DFT results

Compound & Space group & Method & Remark & E$_{mix}$ (ref. Lu$_{4}$S$_{4}$TeSe and La$_{4}$S$_{4}$TeSe, both C2/m) [meV per atom] \\
\hline
monoclinic La$_{2}$Lu$_{2}$S$_{4}$TeSe & C2 & PET-OMAD-S (machine-learned potential) & doubtful: the cell and its end members may not have kept one structure & 9.620 \\